Computed values

DFT-PBEsol run on Cr8Ru in I4/mmm, neutral Cr vacancy (14-fold site), 27-atom cell, Ru-rich finished: formation energy = 2.08 eV
DFT-HSE06 run on ZnCdSc4O8 in F-43m, cubic, neutral O self-interstitial, vs. pure elements, 28 atoms/cell finished: formation energy = 1.62 eV
DFT-r2SCAN run on La7Mg in Fm-3m, cubic, neutral La vacancy (next to 12 La), supercell size: 32 atoms, chemical potential limit: Mg-rich finished: formation energy = 1.57 eV
DFT-HSE06 run on MgZn5S4Se2 in P3m1, neutral Se-on-S antisite (site 1 of 4), 36-atom cell, from the pure elements (remark: doubtful: it includes the strain energy of another functional's geometry) finished: formation energy = 0.18 eV
r²SCAN+SOC run on In3Ga3S8 in Imm2, neutral In vacancy (4-fold site), 28-atom cell, from the pure elements (remark: doubtful: it includes the strain energy of another functional's geometry) finished: formation energy = -0.62 eV
PET-MAD-S 1.6 (machine-learned potential) run on Nb15Ti in Pm-3m, cubic, neutral Nb vacancy (site 2 of 4), supercell size: 32 atoms, chemical potential limit: Nb-rich finished: formation energy = 2.68 eV
SevenNet-l3i5 (machine-learned potential) run on Ti2HfSiO8 in P2/m, monoclinic, neutral Si-on-Ti antisite defect, vs. pure elements, 48 atoms/cell finished: formation energy = 1.81 eV
TM run on TaNbCN in P63mc, neutral Nb-on-Ta antisite, 32-atom cell, from the pure elements (remark: doubtful: it includes the strain energy of another functional's geometry) finished: formation energy = -0.06 eV
DFT-PBEsol run on IrB3 in P63/mmc, hexagonal, neutral B vacancy (4-fold site), supercell size: 32 atoms, chemical potential limit: Ir-rich finished: formation energy = 0.65 eV
DFT-HSE06 run on Zr4GeP2 in P21/m, neutral Zr vacancy (next to 4 P), 28-atom cell, from the pure elements (remark: doubtful: it includes the strain energy of another functional's geometry) finished: formation energy = 3.42 eV
DFT-r2SCAN run on Nb2Ti2CN3 in P4/mmm, tetragonal, neutral Nb-on-Ti antisite defect (next to 6 N), vs. pure elements, 32 atoms/cell finished: formation energy = 1.58 eV
DFT (LDA) run on CdSrRb2As2 in P-4m2, tetragonal, neutral Cd-on-Sr antisite defect, vs. pure elements, 24 atoms/cell (remark: doubtful: it includes the strain energy of another functional's geometry) finished: formation energy = 1.78 eV
DFT-PBEsol run on Cd6MgSe3Te4 in R3m, rhombohedral, neutral Te vacancy (site 3 of 4), vs. pure elements, 42 atoms/cell finished: formation energy = 2.43 eV
DFT-r2SCAN run on ordered YTe0.5Se0.5 in R3m, rhombohedral, neutral Te-on-Se antisite defect, vs. pure elements, 28 atoms/cell finished: formation energy = 1.28 eV
r²SCAN+rVV10 run on CoHfSr4O8 in Cmmm, orthorhombic, neutral O vacancy (next to 1 Co), vs. pure elements, 28 atoms/cell (remark: doubtful: it includes the strain energy of another functional's geometry) finished: formation energy = 3.81 eV
DFT-HSE06 run on GaIn6N2As5 in R3m, rhombohedral, neutral As vacancy (site 2 of 5), vs. pure elements, 42 atoms/cell (remark: doubtful: it includes the strain energy of another functional's geometry) finished: formation energy = 1.79 eV